With DFT (PBEsol), we obtain for GaSb (space group R-3m) a ρ of 5.518 g cm⁻³, an average nearest-neighbor distance of 2.559 Å, an a-axis length of 4.330 Å, a cell parameter along the c axis of 21.29 Å and a Sb-site bond length averaged over the 4 nearest neighbours of 2.701 Å. Experiment gives GaSb (sphalerite, F-43m) a density of 5.619 g/cm³. Calculations on Br4CuIn (space group C2/m) with PBE+D3(BJ) yield a ρ of 5.145 g cm⁻³, an average nearest-neighbor distance of 2.667 Å, an a-axis length of 12.60 Å, a lattice constant b of 3.890 Å, a cell parameter along the c axis of 6.663 Å and a β (conventional cell) of 100.1 deg. Calculations on GeSSe (space group P3m1) with PBE+D3(BJ) yield a ρ of 4.892 g cm⁻³, an average nearest-neighbor distance of 2.480 Å, an a-axis length of 3.508 Å, a cell parameter along the c axis of 5.849 Å and a Ge-site bond length averaged over the 6 nearest neighbours of 2.495 Å. Experimentally, GeSSe (β) has a density of 3.6 g/cm³ (after shock compression). With PBE+D3(BJ), we obtain for PtSnTe4 (space group C2/m) a ρ of 8.365 g cm⁻³, an average nearest-neighbor distance of 2.772 Å, an a-axis length of 13.00 Å, a lattice constant b of 4.146 Å, a cell parameter along the c axis of 7.223 Å and a β (conventional cell) of 122.8 deg. With DFT (PBE), we obtain for AlIn3N2P2 (space group Cm) a ρ of 4.920 g cm⁻³, an average nearest-neighbor distance of 2.175 Å, an a-axis length of 13.08 Å, a lattice constant b of 7.565 Å, a cell parameter along the c axis of 7.654 Å and a β (conventional cell) of 124.7 deg. Calculations on Ni2AgSn (space group Fm-3m) with DFT (PBE) yield a ρ of 9.617 g cm⁻³, an average nearest-neighbor distance of 2.682 Å, an a-axis length of 6.193 Å and an Ag-site bond length averaged over the 8 nearest neighbours of 2.682 Å. Calculations on CdZn2Se3 (space group P63mc) with DFT (r2SCAN) yield a ρ of 5.381 g cm⁻³, an average nearest-neighbor distance of 2.484 Å, an a-axis length of 4.097 Å and a cell parameter along the c axis of 20.38 Å. Calculations on Ge3N4 (germanium(IV) nitride) (space group I-43d) with DFT (PBE) yield a ρ of 5.592 g cm⁻³, an average nearest-neighbor distance of 1.865 Å, an a-axis length of 6.878 Å and a closest interatomic contact involving germanium of 1.865 Å. When Ge3N4 (phase not stated) is measured, the density is 5.25 g/cm³ (300 K).